Calculated properties

Compound; Symmetry; System; Functional; Result
Ca2Ni3AgSb4; P-4m2; Au substituting for Ag, 1 in 4; DFT-LDA; near-Fermi-level density of states (DOS, window half-width ≈ 0.4 eV) 0.474 states/eV per atom
CaIrO4; C2/c; -; vdW-DF-C09; "near-Fermi-level density of states (DOS, window half-width ≈ 0.4 eV) 0.583 states/eV per atom; spin polarization near the Fermi level 39.84 %; largest local magnetic moment (spin contribution) 0.438 μ_B"